[r2SCAN on HSE06 geometries] wurtzite AlN [P63mc, hexagonal], Li-on-Al substitution adjacent to a Mg-on-Al substitution (Li(Al)–Mg(Al)), charge -1, spin 1, about Cs symmetry, nucleus: Al with 4 N at 1.84 to 1.90 Å, 3.87 Å from the atom with the most spin, mean of 2 alike (remark: the isotropic part lacks core polarization): ²⁷Al isotropic hyperfine coupling constant = -13.1 MHz, b(²⁷Al) = (A∥ − A_iso)/2 = 0.43 MHz
[DD-PBE0 on HSE06 geometries] α-Al2O3, Hf-on-Al substitution adjacent to an O vacancy (Hf(Al)–V(O)), charge 0, spin 1/2, about C1 symmetry, nucleus: Al with 5 O at 1.88 to 2.02 Å, 2.91 Å from the atom with the most spin (remark: the isotropic part lacks core polarization): ²⁷Al isotropic hyperfine coupling constant = 172 MHz, b(²⁷Al) = (A∥ − A_iso)/2 = 10.1 MHz